monoclinic WTiO$_4$ (tungsten titanium oxide) (#13), (001)-oriented surface, thickness t = 4.9 Å by DFT (PBE) → electron affinity 4.36 eV
Ga3AlN4 (P3m1), (11-20) surface, 6.3 Å film by AM05 → electron affinity 3.61 eV
orthorhombic tridymite (SiO$_2$) (#20), (110)-oriented surface, thickness t = 13.2 Å by HSE06@PBE → electron affinity 4.41 eV; vs measured: SiO2 (amorphous): electron affinity = 0.9 eV (300 K, approximate)
rhombohedral SrCdF$_4$ (strontium cadmium fluoride) (#166), (11-20)-oriented surface, thickness t = 4.0 Å by DFT-LDA → electron affinity 2.69 eV
orthorhombic InGa$_2$Al$_2$As$_5$ (indium gallium aluminum arsenide) (#44), (010)-oriented surface, thickness t = 8.1 Å by RPBE → electron affinity 3.79 eV
orthorhombic SrZnO$_2$ (strontium zinc oxide) (#62), (001)-oriented surface, thickness t = 11.3 Å by vdW-DF-C09 → electron affinity 3.11 eV
cubic Li$_3$As (lithium arsenide) (#221), (111)-oriented surface, thickness t = 4.5 Å by RPBE → electron affinity 3.99 eV
wurtzite ZnTe (P63mc), (10-10) surface, 3.7 Å film by HSE06@PBE → electron affinity 2.78 eV; vs measured: ZnTe (F-43m): electron affinity = 3.5 eV (300 K)
rhombohedral B2 C1 Se1 (#160), two-dimensional (2D) nanosheet, 1-layer slab by LAK (remark: doubtful) → electron affinity 2.86 eV
HfSnO4 (Cmmm), (010) surface, 10.3 Å film by DFT (PBE) → electron affinity 5.75 eV
orthorhombic La4 N2 S3 (#58), (100)-oriented surface, thickness t = 10.2 Å by DFT-LDA (remark: doubtful: the cells may differ in a second way, such as a distortion that only some of them made, so their differences needn't come from the stated change) → electron affinity 3.58 eV
monoclinic InAlO$_3$ (indium aluminum oxide) (#12), (001)-oriented surface, thickness t = 11.7 Å by DFT (PBE) → electron affinity 5.42 eV
trigonal InAl$_2$As$_3$ (indium aluminum arsenide) (#156), (11-20)-oriented surface, thickness t = 4.2 Å by HSE06@PBE → electron affinity 3.36 eV
HfO$_2$ (hafnium oxide), film, in (100) orientation,, with a thickness of about 8 Å by HSE06@PBE → electron affinity 2.52 eV
GeSiO4 (I41md), (110) surface, 8.7 Å film by DFT (PBE) → electron affinity 5.60 eV
BiSb3Se3Te3 (Cm), sheet, 1 layer by PBE+D3(BJ) → electron affinity 4.69 eV
trigonal YF$_3$ (yttrium fluoride) (#164), (10-10)-oriented surface, thickness t = 13.6 Å by DFT (PBE) → electron affinity 1.54 eV
diamond-cubic Ge (#227), (001)-oriented surface, 10.0-Å-thick slab passivated with hydrogen by PBE+D3(BJ) → electron affinity 3.59 eV
tetragonal ZrOS (P4/nmm), (100) surface, 7.2 Å film by DFT (PBE) → electron affinity 4.05 eV
tetragonal PbSnTe$_2$ (lead tin telluride) (#123), (110)-oriented surface, thickness t = 6.4 Å by r2SCAN meta-GGA → electron affinity 3.29 eV
baddeleyite-type NbNO, (010)-oriented surface, thickness t = 10.0 Å by HSE06@PBE → electron affinity 1.90 eV
trigonal Al1 In2 N1 P2 (#156), (11-20)-oriented surface, thickness t = 7.7 Å by RPBE → electron affinity 4.23 eV
monoclinic Ag1 Al1 S1 Se1 (#9), (010)-oriented surface, thickness t = 12.2 Å by DFT-LDA → electron affinity 4.36 eV
monoclinic ordered In$_{0.75}$Al$_{0.25}$P (#8), (010)-oriented surface, thickness t = 4.1 Å by r2SCAN+rVV10 → electron affinity 3.59 eV
trigonal C1 Ge3 (#156), (11-20)-oriented surface, thickness t = 7.2 Å by DFT (PBEsol) → electron affinity 4.36 eV
WMoSeS2Te, sheet by DFT (PBEsol) (remark: doubtful) → electron affinity 4.50 eV
monoclinic Ga3 In3 Se4 Te2 (#8), two-dimensional (2D) nanosheet, 2-layer-thick film by revPBE+D3(BJ) (remark: doubtful) → electron affinity 4.08 eV
orthorhombic Al3 As2 Ga2 P3 (#44), (100)-oriented surface, thickness t = 5.9 Å by PW91 → electron affinity 5.02 eV
trigonal C3 Ge1 Pb4 (#156), (11-20)-oriented surface, thickness t = 9.8 Å by DFT (PBE) → electron affinity 4.11 eV
MoSTe (P-3m1), sheet, 1 layer by HSE06@PBE (remark: doubtful) → electron affinity 2.96 eV
orthorhombic GaAl$_2$Sb$_3$ (gallium aluminum antimonide) (#44), (100)-oriented surface, thickness t = 8.7 Å by HSE06@PBE → electron affinity 3.82 eV
Ag2CeYSe4 (C2/m), (100) surface, 12.3 Å film by DFT (PBEsol) → electron affinity 3.78 eV